NiPuC2 (#38) by rVV10 -> DOS within ~0.2 eV of E_F 1.251 states/eV per atom, average Fermi velocity 1.072 10⁵ m/s, DOS spin polarization near E_F 76.96 %, largest local spin magnetic moment μ_spin 4.698 Bohr magnetons
ScIrAl2 (Cmcm), (001) surface, 3.5 Å film by HSE06 -> DOS within ~0.2 eV of E_F 0.421 states/eV per atom
Ca4Sb2N, (100) thin film, ~10 Å thick, indexed on the ordered crystal's axes by PBEsol -> DOS within ~0.2 eV of E_F 0.961 states/eV per atom
(100)-oriented Al2Y4O surface (#139), 6.8 Å slab by LDA -> DOS within ~0.2 eV of E_F 1.022 states/eV per atom
(100)-oriented NiNbTa surface (#70), 7.5 Å slab by r2SCAN -> DOS within ~0.2 eV of E_F 1.062 states/eV per atom
(001)-oriented Pd5Se2 surface (#15), 10.9 Å slab by r2SCAN -> DOS within ~0.2 eV of E_F 0.424 states/eV per atom
(100)-oriented Al3IrLa surface (#107), 4.3 Å slab by HSE06 -> DOS within ~0.2 eV of E_F 0.417 states/eV per atom
SnAg5 (#65) by r²SCAN+D3(BJ) -> DOS within ~0.2 eV of E_F 0.276 states/eV per atom
(010)-oriented ordered Mn2Ga0.5Al2.5 surface (#12), 7.9 Å slab by r²SCAN+rVV10 -> DOS within ~0.2 eV of E_F 0.584 states/eV per atom, DOS spin polarization near E_F -26.81 %, largest local spin magnetic moment μ_spin 3.766 Bohr magnetons
(10-10)-oriented Ru3V surface (#194), 4.7 Å slab by HSE06 -> DOS within ~0.2 eV of E_F 0.916 states/eV per atom
(110)-oriented CuRh5 surface (#123), 5.7 Å slab by HSE06 -> DOS within ~0.2 eV of E_F 0.981 states/eV per atom
Ru4Ni3, (100) film, about 8 Å thick ({221} on the underlying cubic axes) by LDA -> DOS within ~0.2 eV of E_F 1.414 states/eV per atom